Simulation summary

Calculations on an ordered monolayer of the phosphonic acid C18H39O3P (R-PO(OH)2 → RPO3* + H2, R = octadecyl) on pristine (111) facet of Al with optB88-vdW on rev-vdW-DF2 geometries (remark: not checked against measurements; a thicker slab binds a little more weakly; a small difference, which magnifies errors; at one density or more, the molecules pull a cation off the surface, and may etch it) yield a differential reaction energy per molecule from 4.15 to 4.84 molecules/nm² (negative = favorable) of -11.3 eV.
With optB88-vdW on rev-vdW-DF2 geometries, we obtain for an ordered monolayer of the phosphonic acid C6H7O3P (R-PO(OH)2 → RPO3H* + H*, R = phenyl, H* on a surface anion) on rutile SnO2, clean (110) surface (remark: not checked against measurements; sensitive to the slab's thickness; a small difference, which magnifies errors; at one density or more, not every molecule is bonded to the surface; at one density or more, protons moved, so the layer isn't quite the equation's product; at one density or more, a proton has passed between the heads, so the equation gives their average form) a differential reaction energy per molecule from 3.11 to 4.66 molecules/nm² (negative = favorable) of -1.5 eV.